Computed values

rhombohedral Ti2MnFeCo4 [R-3m], transition: Curie by PBE linear response, Monte Carlo → Curie temperature from linear response 1129 K
Ba2CrOsO6 [Fm-3m], transition: Curie by PBE+U linear response, Monte Carlo → Curie temperature from linear response 488 K